Within PBEsol, rock-salt potassium bromide in Fm-3m, #225 (-3% strain applied along the [111] axis) is found to have a static dielectric constant ε0 of 5.2. Experimentally, unstrained KBr (Fm-3m) has a static permittivity of 4.88 (300 K).
Within PBEsol, monoclinic hafnium dioxide in P21/c, #14 (biaxial ε∥ = -0.75%, (001) plane) is found to have a static dielectric constant ε0 of 17.1. As measured, unstrained HfO2 (monoclinic, P21/c) has a static permittivity of 18 (298 K, approximate).
In2Al4As5P in P3m1, #156 was studied in SOGGA (remark: doubtful), where its static dielectric constant ε0 equals 12.9.
Within PBEsol, Al3SbO7 in R3m is found to have a static dielectric constant ε0 of 12.0.
cesium gold hafnium selenide (Cs2Au2HfSe4) in C222, #21 was studied in PBEsol (remark: doubtful), where its static dielectric constant ε0 equals 10.0.
Within r2SCAN, Na2UO4 (sodium monouranate) in Pbam, #55 (under +3% shear between [100] and [010]) is found to have a static dielectric constant ε0 of 10.3.
InGa3Al2N6 in C222 was studied in PBEsol, where its static dielectric constant ε0 equals 10.2.
Within PBEsol, ordered Ga0.2Al0.8P in I-4m2, #119 is found to have a static dielectric constant ε0 of 10.9.
Within PBEsol, RbUO3Cl in P21/m, #11 is found to have a static dielectric constant ε0 of 11.1.
Within r2SCAN+D3(BJ), Li2HgSiS2Se2 in Fmm2, #42 is found to have a static dielectric constant ε0 of 11.1.
Within PBEsol, Si2CO6 in C2, #5 (biaxial ε∥ = +1%, (001) plane) is found to have a static dielectric constant ε0 of 5.6.
Within PBEsol, potassium indium fluoride (KInF3) in R3, #146 is found to have a static dielectric constant ε0 of 10.5.
ordered Ge0.5Si0.5O2 in I41md, #109 (biaxial ε∥ = +3%, (001) plane) was studied in r2SCAN, where its static dielectric constant ε0 equals 22.6.
K2UO4 (potassium uranate) in Cmmm, #65 was studied in PBEsol, where its static dielectric constant ε0 equals 7.1.
Within r2SCAN, rutile magnesium fluoride in P42/mnm, #136 (biaxial ε∥ = +3%, (110) plane) is found to have a static dielectric constant ε0 of 5.7. In the lab, unstrained MgF2 (P42/mnm) shows a static permittivity of 5.5.
Within r2SCAN, scandium tantalum oxide (ScTa3O9) in Pnma, #62 is found to have a static dielectric constant ε0 of 49.2.
CsAsCl6 in F-43m was studied in PBEsol (remark: doubtful), where its static dielectric constant ε0 equals 4.3.
Within r2SCAN, Sc2O3 (scandium(III) oxide) in Pbca, #61 is found to have a static dielectric constant ε0 of 21.3. Measurements on Sc2O3 (phase not stated) find a static permittivity of 14 (single crystal, 298 K, 50 Hz to 50 kHz).
beta-BBO (barium borate) was studied in r2SCAN, where its static dielectric constant ε0 equals 7.6. When it is measured, the static permittivity is 8.1 (β, single crystal, along c, unclamped).
Within PBEsol, ZnSc2GeN4 in I-42m is found to have a static dielectric constant ε0 of 12.5.
Y2InAlN4 in C2/m was studied in PBEsol, where its static dielectric constant ε0 equals 44.1.
Within r2SCAN+D3(BJ), C6H8Ga2O4 in P-1, #2 is found to have a static dielectric constant ε0 of 4.6.
NaNCO in R3m, #160 (under 8 GPa) was studied in PBEsol, where its static dielectric constant ε0 equals 3.6.
Within PBEsol, the Li-Ta-Pt-Zn compound LiTaPtZn in F-43m, #216 (remark: doubtful) is found to have a static dielectric constant ε0 of 30.0.
indium aluminum sulfide (InAlS3) in R3c, #161 (biaxial ε∥ = +2%, (0001) plane) was studied in PBEsol, where its static dielectric constant ε0 equals 19.5.
Within PBEsol, Li2SiWO6 in R-3 (R-3 order with 100% unlike pairs) is found to have a static dielectric constant ε0 of 20.7.
orthorhombic potassium aluminate (biaxial ε∥ = +1.6%, (001) plane) was studied in r2SCAN, where its static dielectric constant ε0 equals 8.1.
C17H15NS4 in P1, #1 was studied in r2SCAN+D3(BJ) (remark: doubtful: the cell isn't fully relaxed), where its static dielectric constant ε0 equals 4.5.
Within PBEsol, CaOF in C2/m is found to have a static dielectric constant ε0 of 8.5.
calcium gold phosphide (Ca2AuP) in R3m, #160 was studied in PBEsol (remark: doubtful), where its static dielectric constant ε0 equals 20.0.
Within PBEsol, Mg2Cd2SSe3 in P3m1, #156 (remark: doubtful) is found to have a static dielectric constant ε0 of 8.6.
sodium lutetium telluride (NaLuTe2) in R-3m, #166 was studied in PBEsol, where its static dielectric constant ε0 equals 15.6.